Computed values

When P42/nmc-phase Hf0.5Zr0.5O2 whose cation sites are 6.25% Gd and whose O sites are 1.56% vacant, the vacancies compensating the dopant (film constrained in plane to the (111) net of the polar phase, biaxially strained by +1%, own lowest-energy orientation, alloy modeled by one Hf15Zr15Gd2O63 SQS) is calculated with DFT (PBEsol) (remark: the same calculation in r2SCAN+rVV10 missed its lab check; the tetragonal cell is distorted, and is tetragonal only on average), the average low-frequency dielectric constant at constant strain is 39.6, the clamped out-of-plane static dielectric constant, with the fourfold axis tilted about 55° from the normal is 35.7, the lowest principal static dielectric constant at constant strain is 21.2, the intermediate principal static κ at fixed strain is 45.1 and the ε_max^S (static, largest principal value) is 52.4.
When the surface reaction HCOOH_ads → CHOH_ads + O_ads on single-crystal Ru(10-11) is calculated with harmonic transition-state theory on optB88-vdW//rev-vdW-DF2 (remark: the same calculation in rev-vdW-DF2 missed its lab check on barriers), the log₁₀ of the forward rate constant kf (s⁻¹) at 200 °C is 7.8, the log₁₀ of the forward rate constant kf (s⁻¹) at 300 °C is 8.9, the log₁₀ of the forward rate constant kf (s⁻¹) at 400 °C is 9.6, the log₁₀(k_−1/s⁻¹), reverse step, per site with θ = 1 for each reacting adsorbate, T = 300 °C is 2.4 and the log10 of the reactive uptake coefficient per gas-surface collision at T = 300 °C is -0.3.
We ran r2SCAN meta-GGA on interstitial lithium at a coherent (111) twin boundary in cubic SiC [#216] (ortho-twin, in the +1 charge state) (remark: not checked against measurements) and found that its minimum segregation energy over sites in the planar fault, for the side of the polar fault on which the defect has the lower energy, negative if bound to the fault is 0.119 eV and its minimum segregation energy over sites near the planar fault, for the side of the polar fault on which the defect has the lower energy, negative if bound to the fault is 0.008 eV.
We ran ωB97M-V/SMD//B3LYP-D4 on Si–N bond cleavage in the silicon nitride cluster model Si(NHSiH3)2F-NHSiH3 by HF with acetic acid in aqueous solution (3 more waters included explicitly, 1 mol dm⁻³ etchant with its components already associated, proceeds associatively) (remark: this method missed its lab check; ωB97M-V's Si-N barriers are far below those from measured etch rates) and found that its maximum Gibbs energy rise from the reactants or any minimum to a later transition state at 25 °C is 45.7 kJ/mol and its log10 of the reaction rate per bond in 1/s from the Eyring equation at 25 °C with the preassociated etchant complex at 1 M is 4.8.
When the reaction O-H* + O-HfCl3* → (O)2HfCl2* + HCl (later ligand exchange; following O-H* + HfCl4 → O-HfCl3* + HCl; the grafted Hf is bonded to one O and one OH of the surface) on non-crystalline SiO2 with 4.1 surface OH per nm² (1.45 nm² supercell) is calculated with ωB97M-V//r2SCAN+rVV10 (remark: r2SCAN+rVV10 missed its lab check on barriers; a higher saddle may lie on the way; one patch of a glass that a learned potential made), the E_act is 0.57 eV, the reverse activation energy from the adsorbed products is 0.12 eV and the maximum uphill energy along the full pathway through desorption, from any state to any later one is 0.84 eV.
We ran HSE06 ΔSCF on r2SCAN+rVV10 geometries on a C atom (in C2HF3O2; bonded to 3 F and C) of reacted CF3COOH (inserted into a surface Si-Si bond) on Cl-terminated Si(100)-(2×1) (one Cl per dimer atom) (at a coverage of 0.85/nm²) (remark: other products may be lower; less sure, as electrons probably drifted into a level that the hole pulls down) and found that its C 1s BE (vs. E_vac of the adsorbate-free surface, one-point calibration to experiment) is 297.65 eV.
When an inhibitor layer of acetic acid (bound by AcOH + OH* → C2H3O2* + H2O) on disordered RuO2 layer on Ru(0001), with 3.8 OH per nm² (a model of ruthenium's native oxide) (0.6 molecules per nm² in a 1.57 nm² surface cell) is calculated with r2SCAN+rVV10 (remark: one patch of a glass that a learned potential made; sensitive to the site), the electron work function is 5.26 eV.
When Ta at the Σ7 (321) symmetric tilt boundary with a [-111] tilt axis in bcc molybdenum (substitutional (Mo replaced), solute loading 2.69 atoms per nm²) is calculated with PBEsol + Landauer transport (remark: the same calculation in r2SCAN missed its lab check on pure metals' clean boundaries; may not be converged), the solute-induced increase in specific grain boundary resistance is 0.053 fΩ m², the specific resistance is 0.791 fΩ m², the R̄ is 49.4 % and the Landauer conductance divided by cross-sectional area is 0.6239 ×10¹⁵ S/m².